DFT results

AuInGeS4 (I-4, no. 82)
functional: SevenNet-l3i5 (machine-learned potential)
highest Gamma-point phonon wavenumber of the calculated cell: 343.9 cm^-1

tin tungstate (I41md, no. 109)
functional: CHGNet 0.3.0 (machine-learned potential)
highest Gamma-point phonon wavenumber of the calculated cell: 634.6 cm^-1

Ag2SnAsSe2S2 (P1, no. 1), 1 + 1 superlattice
functional: PET-OMAD-S (machine-learned potential)
highest Gamma-point phonon wavenumber of the calculated cell: 228.4 cm^-1

Th2CuAgAsPO2 (Pmm2, no. 25), 1 + 1 superlattice
functional: SevenNet-l3i5 (machine-learned potential)
highest Gamma-point phonon wavenumber of the calculated cell: 394.1 cm^-1

HfTaCr4 (F-43m, no. 216)
functional: DFT (PBEsol)
highest Gamma-point phonon wavenumber of the calculated cell: 399.6 cm^-1
ν_H: 0.330
longitudinal sound speed in the polycrystalline material: 5.583 km/s
polycrystalline transverse sound velocity: 2.814 km/s
Θ_D (elastic): 391.1 K

Ti3NbCu2 (P4/mmm)
functional: DFT (PBEsol)
highest Gamma-point phonon wavenumber of the calculated cell: 257.4 cm^-1

HfZrAl (Amm2, no. 38), 1 + 1 superlattice
functional: PET-MAD-S 1.6 (machine-learned potential)
highest Gamma-point phonon wavenumber of the calculated cell: 288.8 cm^-1

tetragonal calcium chloride
functional: DFT (PBEsol)
highest Gamma-point phonon wavenumber of the calculated cell: 249.0 cm^-1

In4TeS (Amm2, no. 38)
functional: PET-MAD-S 1.6 (machine-learned potential)
highest Gamma-point phonon wavenumber of the calculated cell: 135.2 cm^-1

Co2NiCuAl2In2 (Pmm2, no. 25), 1 + 1 superlattice
functional: SevenNet-0 (machine-learned potential)
highest Gamma-point phonon wavenumber of the calculated cell: 293.1 cm^-1

MgTiO3 (Cmcm)
functional: rigid-ion Morse (force field)
highest Gamma-point phonon wavenumber of the calculated cell: 788.7 cm^-1

VWB2 (Imm2, no. 44)
functional: PET-OMat-S (machine-learned potential)
highest Gamma-point phonon wavenumber of the calculated cell: 660.4 cm^-1

Ca3MgC (Pm-3m, no. 221)
functional: HSE06 hybrid DFT
highest Gamma-point phonon wavenumber of the calculated cell: 287.2 cm^-1
ν_H: 0.303
longitudinal sound speed in the polycrystalline material: 5.708 km/s
polycrystalline transverse sound velocity: 3.033 km/s
Θ_D (elastic): 333.3 K

GeO2 (I41/amd)
functional: DFT (PBEsol)
highest Gamma-point phonon wavenumber of the calculated cell: 797.1 cm^-1

TaNi4Zn (F-43m)
functional: DFT (PBEsol)
highest Gamma-point phonon wavenumber of the calculated cell: 436.9 cm^-1
ν_H: 0.308
longitudinal sound speed in the polycrystalline material: 5.625 km/s
polycrystalline transverse sound velocity: 2.960 km/s
Θ_D (elastic): 431.6 K